First-principles data

PET-OMAD-S (machine-learned potential) predicts that α-quartz SiO₂ in P3₁21 (biaxial ε_∥ = +2.25%, (0001) plane) has an E_strained − E_unstrained of 3.228 meV per atom and a mean in-plane stress (negative in compression) of 1.712 GPa. PET-OMat-S+D3(BJ) (machine-learned potential) predicts that InAlSn₂O₆ in R3 (biaxial ε_∥ = +0.5%, (0001) plane) has an E_strained − E_unstrained of 0.508 meV per atom and a mean in-plane stress (negative in compression) of 1.328 GPa. LDA predicts that GaAlO₃ in R32 (biaxial ε_∥ = +0.5%, (0001) plane) has an E_strained − E_unstrained of 0.762 meV per atom and a mean in-plane stress (negative in compression) of 2.705 GPa. MACE-MPA-0 (machine-learned potential) predicts that HfCoNiSi₂ in I4̄m2 ([001]–[110] shear strain: +1.2%) has an E_strained − E_unstrained of 0.597 meV per atom and a shear stress τ of 1.174 GPa. MACE-MPA-0 (machine-learned potential) predicts that BaCaTi₂O₆ in P4mm (biaxial ε_∥ = -1%, (001) plane) has an E_strained − E_unstrained of 0.642 meV per atom and a mean in-plane stress (negative in compression) of -0.570 GPa. PBE predicts that Cs₃RbF₄ in Cmmm (+0.75% uniaxial deformation along [100]) has an E_strained − E_unstrained of 0.174 meV per atom and a uniaxial stress (tension positive) of 0.179 GPa. PBEsol predicts that BaTeSe in Fmmm (biaxially strained by +1% in the (010) plane, cell otherwise fixed) has an E_strained − E_unstrained of 1.628 meV per atom and a mean in-plane stress (negative in compression) of 0.927 GPa. SevenNet-0 (machine-learned potential) gives VPd₃Ni₂SiGe₂ in Pm (biaxial ε_∥ = -1.2%, (001) plane) (remark: doubtful: it relaxed to a cell whose proportions differ from the given one's by over 8%) an E_strained − E_unstrained of 1.862 meV per atom and a mean in-plane stress (negative in compression) of -1.852 GPa.